First-principles data

Crystal & Symmetry & System & Method & Remark & Result & measured \\
\hline
BiSbSe$_{3}$ & P2$_{1}$/m, monoclinic & - & PBE+D3(BJ) & - & density 6.897 g/cm3; nearest-neighbor distance averaged over all atoms 2.820 angstrom; a-axis lattice constant 7.085 angstrom; b 4.083 angstrom; c 9.734 angstrom; conventional unit cell angle β 103.9 deg & - \\
Cd$_{6}$TeS$_{2}$Se$_{3}$ & C2, monoclinic & - & DFT (PBEsol) & - & density 5.468 g/cm3; nearest-neighbor distance averaged over all atoms 2.580 angstrom; a-axis lattice constant 13.57 angstrom; b 6.065 angstrom; c 8.584 angstrom; conventional unit cell angle β 108.4 deg & - \\
Fe$_{3}$Si & Pm$\bar{3}$m, cubic & - & DFT (PBEsol) & - & density 7.415 g/cm3; nearest-neighbor distance averaged over all atoms 2.493 angstrom; a-axis lattice constant 3.525 angstrom; mean distance between the iron site and the 12 closest atoms 2.493 angstrom & Fe3Si (Fm-3m): density 7.191 g/cm³ (single crystal, 293 K) \\
SnTe2 & Fd-3m & - & DFT (PBEsol) & - & density 6.818 g/cm3; nearest-neighbor distance averaged over all atoms 2.979 angstrom; a-axis lattice constant 11.34 angstrom; mean distance between the tellurium site and the 3 closest atoms 2.979 angstrom & - \\
Ge2SbGaSe5 & P3m1 & - & rev-vdW-DF2 & - & density 5.737 g/cm3; nearest-neighbor distance averaged over all atoms 2.736 angstrom; a-axis lattice constant 3.937 angstrom; c 15.78 angstrom; mean distance between the Se site and its first-shell neighbors 2.800 angstrom & - \\
Y$_{2}$Sc$_{2}$BN$_{5}$ & I4/mmm, tetragonal & - & DFT (PBE) & - & density 4.627 g/cm3; nearest-neighbor distance averaged over all atoms 1.939 angstrom; a-axis lattice constant 3.431 angstrom; c 21.25 angstrom; mean distance between the boron site and the 2 closest atoms 1.489 angstrom & - \\
SnMo$_{3}$Se$_{2}$Te$_{6}$ & Imm2, orthorhombic & - & rVV10 & - & density 6.947 g/cm3; nearest-neighbor distance averaged over all atoms 2.763 angstrom; a-axis lattice constant 3.455 angstrom; b 30.26 angstrom; c 6.082 angstrom; mean distance between the tin site and the 6 closest atoms 3.044 angstrom & - \\
PbZnSe2 & P-6m2 & - & PBE+D3(BJ) & - & density 5.805 g/cm3; nearest-neighbor distance averaged over all atoms 2.583 angstrom; a-axis lattice constant 4.059 angstrom; c 17.26 angstrom; mean distance between the zinc site and the 3 closest atoms 2.399 angstrom & - \\
Sr$_{2}$TiSnO$_{6}$ & P4/mmm, tetragonal & - & DFT (PBE) & - & density 5.576 g/cm3; nearest-neighbor distance averaged over all atoms 2.144 angstrom; a-axis lattice constant 4.031 angstrom; c 8.024 angstrom; mean distance between the strontium site and the 12 closest atoms 2.846 angstrom & - \\
Ge$_{3}$Sn & P3m1, trigonal & - & DFT (r2SCAN) & - & density 5.412 g/cm3; nearest-neighbor distance averaged over all atoms 2.515 angstrom; a-axis lattice constant 4.162 angstrom; c 6.885 angstrom; mean distance between the tin site and the 4 closest atoms 2.610 angstrom & - \\
InAl$_{3}$N$_{4}$ & Pm, monoclinic & - & DFT (PBEsol) & - & density 4.501 g/cm3; nearest-neighbor distance averaged over all atoms 1.914 angstrom; a-axis lattice constant 5.194 angstrom; b 3.200 angstrom; c 5.590 angstrom; conventional unit cell angle β 90.33 deg & - \\
TaGeSi & Fdd2, orthorhombic & - & DFT (r2SCAN) & - & density 10.12 g/cm3; nearest-neighbor distance averaged over all atoms 2.565 angstrom; a-axis lattice constant 4.866 angstrom; b 8.694 angstrom; c 8.743 angstrom; mean distance between the tantalum site and the 10 closest atoms 2.772 angstrom & - \\
HgMg$_{7}$S$_{6}$Se$_{2}$ & Cm, monoclinic & - & DFT (PBE) & - & density 3.060 g/cm3; nearest-neighbor distance averaged over all atoms 2.488 angstrom; a-axis lattice constant 27.51 angstrom; b 4.126 angstrom; c 7.139 angstrom; conventional unit cell angle β 105.0 deg & - \\
CaGa$_{2}$ & Imma, orthorhombic & - & DFT (PBEsol) & doubtful & density 4.841 g/cm3; nearest-neighbor distance averaged over all atoms 2.749 angstrom; c 7.557 angstrom; mean distance between the gallium site and the 4 closest atoms 2.643 angstrom & - \\
fcc Cu & - & - & DFT (PBEsol) & doubtful & density 9.290 g/cm3 & density 8.93 g/cm³ (cubic, 298 K) \\
L10 PdFe & - & - & DFT (PBEsol) & - & density 10.22 g/cm3; nearest-neighbor distance averaged over all atoms 2.644 angstrom; a-axis lattice constant 2.666 angstrom; c 3.710 angstrom; mean distance between the palladium site and the 12 closest atoms 2.651 angstrom & a = 2.73, c = 3.73 Å (L1_0, small primitive tetragonal cell) \\
Li$_{8}$SnO$_{6}$ & P6$_{3}$cm, hexagonal & - & DFT (PBEsol) & - & density 3.026 g/cm3; nearest-neighbor distance averaged over all atoms 1.946 angstrom; a-axis lattice constant 5.633 angstrom; c 10.79 angstrom; mean distance between the tin site and the 4 closest atoms 1.965 angstrom & - \\
GePb$_{2}$O$_{6}$ & C2, monoclinic & - & DFT (PBE) & - & density 7.753 g/cm3; nearest-neighbor distance averaged over all atoms 1.958 angstrom; a-axis lattice constant 10.41 angstrom; b 4.193 angstrom; c 5.994 angstrom; conventional unit cell angle β 107.3 deg & - \\
Heusler VFe$_{2}$Al & - & under biaxial strain of +2% in the (110) plane & DFT (PBE) & - & density 6.556 g/cm3; nearest-neighbor distance averaged over all atoms 2.470 angstrom; minimum first-shell coordination distance d$_{min}$ of Fe 2.467 angstrom; maximum first-shell bond length around iron 2.531 angstrom; lattice strain perpendicular to the (110) planes -1.267 % & - \\
Fe2Co2MnNi & P4/mmm & - & DFT (PBE) & - & density 8.100 g/cm3; nearest-neighbor distance averaged over all atoms 2.459 angstrom; a-axis lattice constant 2.879 angstrom; c 8.488 angstrom; mean distance between the manganese site and the 14 closest atoms 2.664 angstrom & - \\
anti-K2NiF4-type Sr$_{4}$Sb$_{2}$O & - & - & DFT (r2SCAN) & - & density 4.700 g/cm3; nearest-neighbor distance averaged over all atoms 2.861 angstrom; a-axis lattice constant 4.989 angstrom; c 17.32 angstrom; mean distance between the antimony site and the 9 closest atoms 3.493 angstrom & - \\
MgZn2O3 & P63mc & - & DFT (PBE) & - & density 4.575 g/cm3; nearest-neighbor distance averaged over all atoms 1.996 angstrom; a-axis lattice constant 3.291 angstrom; c 15.71 angstrom & - \\
CdZnS$_{2}$ & P$\bar{6}$m2, hexagonal & - & DFT (PBEsol) & - & density 4.665 g/cm3; nearest-neighbor distance averaged over all atoms 2.424 angstrom; a-axis lattice constant 4.199 angstrom; c 5.639 angstrom; mean distance between the cadmium site and the 3 closest atoms 2.424 angstrom & - \\
Ag5CuIn2 & Pm & - & DFT (PBEsol) & - & density 10.12 g/cm3; nearest-neighbor distance averaged over all atoms 2.835 angstrom; a-axis lattice constant 4.993 angstrom; b 4.664 angstrom; c 5.868 angstrom; conventional unit cell angle β 90.43 deg & - \\
Cs$_{2}$HfWCl$_{6}$ & P$\bar{3}$m1, trigonal & - & DFT (PBE) & - & density 4.801 g/cm3; nearest-neighbor distance averaged over all atoms 2.764 angstrom; a-axis lattice constant 7.929 angstrom; c 5.342 angstrom; mean distance between the hafnium site and the 8 closest atoms 2.624 angstrom & - \\
MgSnSeTe & Ima2, orthorhombic & - & DFT (r2SCAN) & - & density 5.070 g/cm3; nearest-neighbor distance averaged over all atoms 2.768 angstrom; a-axis lattice constant 7.032 angstrom; b 7.756 angstrom; c 8.398 angstrom; mean distance between the magnesium site and the 4 closest atoms 2.739 angstrom & - \\
SrAgFeO$_{3}$ & P2/m, monoclinic & - & DFT (PBEsol) & - & density 5.725 g/cm3; nearest-neighbor distance averaged over all atoms 1.982 angstrom; a-axis lattice constant 5.890 angstrom; b 3.374 angstrom; c 9.159 angstrom; conventional unit cell angle β 107.5 deg & - \\
MgAl & R$\bar{3}$m, rhombohedral & - & DFT (PBE) & - & density 2.177 g/cm3; nearest-neighbor distance averaged over all atoms 2.990 angstrom; a-axis lattice constant 3.060 angstrom; c 14.47 angstrom; mean distance between the magnesium site and the 12 closest atoms 3.025 angstrom & - \\
cubic CaF$_{2}$ & - & under biaxial strain of -1% in the (001) plane & DFT (PBEsol) & - & density 3.292 g/cm3; nearest-neighbor distance averaged over all atoms 2.339 angstrom; minimum first-shell coordination distance d$_{min}$ of Ca 2.339 angstrom; maximum first-shell bond length around calcium 2.339 angstrom; lattice strain perpendicular to the (001) planes 0.595 % & unstrained CaF2 (fluorite, Fm-3m): density 3.1 g/cm³ \\
Fe2RuPd2Ni3 & Pmm2 & - & DFT (PBE) & - & density 9.768 g/cm3; nearest-neighbor distance averaged over all atoms 2.534 angstrom; a-axis lattice constant 3.729 angstrom; b 3.807 angstrom; c 7.205 angstrom; mean distance between the ruthenium site and the 12 closest atoms 2.669 angstrom & - \\
SrSi$_{2}$ & P$\bar{3}$m1, trigonal & - & DFT (PBE) & - & density 3.361 g/cm3; nearest-neighbor distance averaged over all atoms 2.681 angstrom; a-axis lattice constant 3.985 angstrom; c 5.165 angstrom; mean distance between the strontium site and the 6 closest atoms 3.173 angstrom & SrSi2 (phase not stated): density 3.35 g/cm³ (cubic) \\
Ta$_{3}$Sn & Pm$\bar{3}$n, cubic & - & DFT (PBEsol) & - & density 15.08 g/cm3; nearest-neighbor distance averaged over all atoms 2.709 angstrom; a-axis lattice constant 5.262 angstrom; mean distance between the tin site and the 12 closest atoms 2.942 angstrom & a = 5.277 Å (A15, low state of order) \\